Simulation summary

Crystal & Symmetry & Case & Functional & Average nearest-neighbor distance [Å] & Geometric slab thickness excluding atomic radii [Å] & Smallest interatomic separation [Å] \\
\hline
tetragonal Fr$_{2}$AgAuCl$_{6}$ & I4/mmm & (100) face, 14.5 Å film & hybrid DFT (HSE06) & 2.603 & 14.64 & 2.288 \\